DFT results

tetragonal Ca3Al2O6 (space group I4/mmm), (1 0 1) surface, 10.8 Å film by DFT-LDA → ionisation energy 5.16 eV
tetragonal Ga3Al2N2P3 (space group I-4m2), (1 0 0) surface, 7.2 Å film by GGA-PBEsol → ionisation energy 4.83 eV
Sn2Si7C (space group R3m), (11-20) surface, 3.8 Å film by r²SCAN → ionisation energy 4.85 eV
hexagonal CuZnAs (space group P63mc), (11-20) surface, 8.2 Å film by r2SCAN+SOC → ionisation energy 4.69 eV
monoclinic Ba2In2O5 (space group C2/m), (0 0 1) surface, 17.8 Å film by r2SCAN+D3(BJ)-ATM → ionisation energy 4.93 eV
trigonal RbScGeCl6 (space group P312), (11-20) surface, 10.0 Å film by HSE → ionisation energy 7.41 eV
In2GaAs2Sb (space group I-4m2), (100) surface, 6.4 Å film by GGA-PBEsol → ionisation energy 4.54 eV
tetragonal Sr2Ti2As2OF2 (space group I4/mmm), (1 0 0) surface, 8.0 Å film by r2SCAN+SOC → ionisation energy 2.68 eV
ScSe2, neutral Se vacancy (VSe) (3-fold site) in a sheet, 36-atom cell by DFT-LDA → ionisation energy 6.04 eV
tetragonal Sr2Cu2ZnO2Se2 (space group I4/mmm), (1 0 0) surface, 4.0 Å film by r²SCAN → ionisation energy 3.04 eV
Sr2GeNAs (space group P21/m), (010) surface, 5.9 Å film by DFT-LDA → ionisation energy 2.98 eV
HoVO4 (space group I41/amd), (100) surface, 7.1 Å film by PBEsol+U+SOC → ionisation energy 7.36 eV
AgAuCl4, two-dimensional structure by r²SCAN → ionisation energy 7.00 eV
BeZn2Te3, (100) slab, about 8 Å thick ({110} on the underlying cubic axes), with S for the outermost Te by r²SCAN → ionisation energy 5.64 eV
tetragonal Rb2PdBr4Cl2 (space group I4/mmm), (1 0 1) surface, 5.9 Å film by rev-vdW-DF2 → ionisation energy 6.26 eV
PtSSe, two-dimensional structure by HISS → ionisation energy 6.71 eV
Hf2N2O (space group P21/m), (010) surface, 3.4 Å film by DFT-LDA → ionisation energy 5.22 eV
orthorhombic KSnH (space group Ama2), (1 0 0) surface, 9.3 Å film by r²SCAN → ionisation energy 3.17 eV
orthorhombic Rb2CdO2 (space group Pbcn), (0 0 1) surface, 6.3 Å film by GGA-PBEsol → ionisation energy 2.21 eV
monoclinic LiVF6 (space group C2/m), (0 1 0) surface, 10.8 Å film by GGA-PBEsol → ionisation energy 9.49 eV
monoclinic InSbS (space group C2/m), two-dimensional structure, 4 layers by r2SCAN+D3(BJ) → ionisation energy 5.29 eV
orthorhombic InAl4P4As (space group Imm2), (0 1 0) surface, 7.9 Å film by HSE → ionisation energy 5.55 eV
orthorhombic CsAlH2 (space group Cmcm), (1 0 0) surface, 8.9 Å film by GGA-PBEsol → ionisation energy 2.43 eV
rhombohedral Ge2HfTiO6 (space group R3m), (11-20) surface, 11.2 Å film by GGA-PBEsol → ionisation energy 4.32 eV
monoclinic Ba2CaUO6 (space group P21/c), (0 1 0) surface, 6.1 Å film by GGA-PBEsol → ionisation energy 4.62 eV
tetragonal InGaAl2P4 (space group I-42m), (1 0 0) surface, 13.9 Å film by r²SCAN → ionisation energy 5.59 eV
cubic Cs2AgIrCl6 (space group Fm-3m), (1 1 0) surface, 10.7 Å film by HSE → ionisation energy 6.36 eV
monoclinic TiMo2S3Se3 (space group Cm), two-dimensional structure, 1 layer by HSE06+D3 (remark: doubtful) → ionisation energy 6.28 eV
K2CdSbH (space group P21/m), (100) surface, 14.1 Å film by LAK → ionisation energy 2.03 eV
trigonal CaBi2O6 (space group P-31m), (11-20) surface, 8.3 Å film by r²SCAN → ionisation energy 7.43 eV
orthorhombic KScRu2O6 (space group Imm2), (1 0 0) surface, 11.3 Å film by HSE → ionisation energy 5.69 eV
rhombohedral In5N3As2 (space group R-3m), (11-20) surface, 3.5 Å film by r²SCAN → ionisation energy 5.19 eV